Computed values

## (001)-oriented Pd₂AsSe surface (P2₁/c), 8.5 Å film
PBEsol results
theoretical E_gap: 0.00 eV

## (101̄0)-oriented Sr₂CdO₃ surface (P3̄m1), 9.2 Å film
r²SCAN results
γ_surf: 1.37 J/m^2

## Ge (P43212), W substituting for Ge (site 1 of 2), 1 in 48
HSE06 results
theoretical largest energy gap near the Fermi level: 0.781 eV
theoretical occupied-unoccupied gap: 0.781 eV
total spin moment m_s of the cell: 2 Bohr magnetons
largest local magnetic moment (spin contribution): 1.399 Bohr magnetons

## Ca2Pb3As3O12Cl (P63/m)
MACE-MPA-0 (machine-learned potential) results
Voigt–Reuss–Hill shear modulus: 27.26 GPa
E_VRH: 70.65 GPa
stiffness matrix element C11: 88.79 GPa
stiffness matrix element C12: 31.58 GPa
stiffness matrix element C13: 43.58 GPa
stiffness matrix element C33: 110.4 GPa